orthorhombic TiAu$_2$Zn$_2$ (110) surface in Cmcm, 8.2 Å film
functional: r2SCAN-L
remark: doubtful: it includes the strain energy of another functional's geometry
E$_{surf}$: 1.3 J/m²

InSiTe3, neutral Te vacancy in a sheet, 30-atom cell
functional: HSEsol
remark: doubtful: the step to a band edge, which was taken from another method's bands, may not hold here
IP: 5.6 eV

trigonal MgCd$_4$Zn$_3$O$_8$ in P3m1, neutral Cd self-interstitial ($\mathrm{Cd_{i}}$), 48-atom cell, from the pure elements
functional: DFT (PBEsol)
formation energy: 2.1 eV

hexagonal Mg$_{14}$MnGa in P$\bar{6}$m2, neutral N interstitial ($\mathrm{N_{i}}$), 48-atom cell
functional: TASK
remark: doubtful
total spin moment per cell: 13.05 Bohr magnetons

monoclinic W$_2$S$_3$Te in P2/m, neutral missing S atom (VS) (site 2 of 3), 24-atom cell, from the pure elements
functional: DFT-LDA
remark: doubtful: it includes the strain energy of another functional's geometry
formation energy: 4.0 eV

monoclinic CoRhAs$_2$ in P2$_1$/m
functional: WC
DOS within ~0.2 eV of E$_F$: 0.639 states/eV per atom

tetragonal CeMnSi in P4/nmm, neutral H interstitial ($\mathrm{H_{i}}$), 24-atom cell, from the pure elements
functional: DFT (PBEsol)
formation energy: -0.6 eV

cubic Ba$_3$GeO$_5$ in P$\bar{4}$3m, substitutional In on the Ge site (InGe), 1 in 4
functional: hybrid DFT (HSE06)
calculated gap between the highest occupied and lowest unoccupied levels: 0.000 eV
total spin moment per cell: 1 Bohr magnetons
largest on-site spin moment: 0.211 Bohr magnetons

tetragonal Rh$_2$PdSi$_2$ (100) surface in P4/mbm, 13.8 Å film
functional: DFT (r2SCAN)
calculated band gap: 0.0 eV

triclinic Fr$_2$Zn$_2$Te$_3$ in P$\bar{1}$
functional: hybrid DFT (HSE06)
calculated largest energy gap near the Fermi level: 1.360 eV
calculated gap between the highest occupied and lowest unoccupied levels: 1.360 eV

hexagonal LaNi$_3$Cu$_2$ in P6/mmm, neutral La self-interstitial ($\mathrm{La_{i}}$), 36-atom cell
functional: HSE12s
DOS within ~0.4 eV of E$_F$: 0.318 states/eV per atom

monoclinic Zr$_2$TiSe$_6$ in C2/m
functional: rev-vdW-DF2
volume: 24 Å3/atom